Computed values

Nb<sub>2</sub>TaHfC<sub>4</sub> (space group #187), under uniaxial strain of -2.25% in the [0001] direction
functional: DFT (PBEsol)
DOS near E<sub>F</sub> (about ±0.2 eV): 0.317 states/eV per atom

Co<sub>2</sub>Pd (space group #164)
functional: EAM (force field)
remark: without LO-TO splitting
ω<sub>max</sub>(Γ): 268 cm-1

LuNbO4 (space group P21)
functional: DFT (r2SCAN)
remark: doubtful: it includes the strain energy of another functional's geometry
E<sub>f</sub>: -3.4 eV atom⁻¹

Ti<sub>2</sub>NaCAs (space group #99), under uniaxial strain of -3.6% in the [100] direction
functional: MACE-MPA-0 (machine-learned potential)
cell volume per atom: 20 Å^3/atom

Mo<sub>3</sub>WO<sub>12</sub>, 2D form, uniaxial strain of +1% in the sheet plane, transverse to the shortest primitive vector
functional: DFT (r2SCAN)
remark: doubtful
E<sub>vac</sub> − E<sub>CBM</sub>: 8.0 eV

ZrHfS<sub>4</sub>, 2D form, biaxial in-plane strain ε = +1.5%
functional: DFT (PBE)
calculated E<sub>g</sub>^dir: 1.375 eV

In<sub>2</sub>Sc<sub>2</sub>YN<sub>5</sub> (space group #160)
functional: DFT (PBEsol)
orientationally averaged effective hole mass (harmonic average): 0.406 m0

CoNiGeSi (space group Pmm2), -0.75% uniaxial strain along [100]
functional: SevenNet-l3i5 (machine-learned potential)
cell volume per atom: 12 Å^3/atom

HfSnSi2O8 (space group Immm)
functional: mBJ
orientationally averaged effective hole mass (harmonic average): 1.868 m0

As4P3I3, sheet
functional: DFT (PBE)
calculated E<sub>g</sub>^dir: 0.474 eV

Mo<sub>3</sub>HfN<sub>4</sub> (space group #164), biaxially strained by -4.5% in the (0001) plane
functional: TPSS
DOS near E<sub>F</sub> (about ±0.2 eV): 0.337 states/eV per atom

In<sub>4</sub>Te<sub>2</sub>SeS (space group #156), ordering with P3m1 symmetry, 0% of pairs unlike
functional: PBE+D4
remark: doubtful: it includes the strain energy of another functional's geometry
energy relative to the P3m1 ordering with 25% unlike pairs: -1.941 meV/atom